orthorhombic VZnO3 (Pnma, no. 62)
functional: r2SCAN
cell volume per atom: 9.6 A^3/atom

tetragonal Fe3Ti2Sc (P4/mmm, no. 123), (101) facet, 11.2 Å film
functional: PBEsol
surface energy γ: 2.59 J/m^2